SbSeCl [C2/m], +2% biaxial strain in the (100) plane by PET-MAD-S 1.6+D3(BJ) (machine-learned potential) -> volume 27.9 Å³/atom
V2CSn [R-3m] by SevenNet-0 (machine-learned potential) -> shear modulus (Hill average) 46.49 GPa, Young's modulus (Hill average) 128.1 GPa, elastic constant C11 238.6 GPa, elastic constant C12 158.2 GPa, elastic constant C13 131.0 GPa, elastic constant C33 252.3 GPa
NiSi [Pmmn], +1.5% shear strain between [010] and [100] by AM05 -> density of states within about 0.2 eV of the Fermi level 0.280 states/eV per atom, mean Fermi velocity 5.746 10⁵ m/s
Zn3BeTe4 [P-43m] by PBEsol -> volume 26.4 Å³/atom
Ba3La2Y2O9 [R3] by MACE-MPA-0 (machine-learned potential) -> elastic Debye temperature 327.1 K
Al6LuY [P-6m2] by PET-OMat-S (machine-learned potential) -> shear modulus (Hill average) 35.22 GPa, Young's modulus (Hill average) 90.52 GPa, elastic constant C11 94.82 GPa, elastic constant C12 53.74 GPa, elastic constant C13 51.32 GPa, elastic constant C33 135.8 GPa
Ge3SeTe2 [P3m1] by LDA -> volume 24.4 Å³/atom
Hf2V3Co [R-3m] by SevenNet-0 (machine-learned potential) -> lowest optical phonon at the zone centre (negative if imaginary) 50.80 cm⁻¹
AgCsSi2 [P4_2/mmc] by AM05 (remark: doubtful: it relaxed to a cell whose proportions differ from the given one's by over 8%) -> computed band gap 0.89 eV
Li2MgSiSe4 [Pmn2_1] by r2SCAN (remark: without LO-TO splitting) -> top optical phonon 442 cm-1
Al2MgSe4 [Cccm] by BLYP -> energy of formation -0.96 eV/atom
AlScO3 [R3c] by PBEsol -> elastic Debye temperature 779.7 K